We ran PBEsol on TaHfInC [P-3m1] and found that its softest optical mode frequency at q = 0 (negative if unstable) is 51.63 1/cm, its basal-plane resistivity due to electron-phonon scattering at room temperature is 28.27 μΩ·cm, its phonon-limited resistivity along the c axis at room temperature is 71.73 μΩ·cm, its λ is 0.321 and its mean free path l_e of conduction electrons at room temperature is 10.50 nm.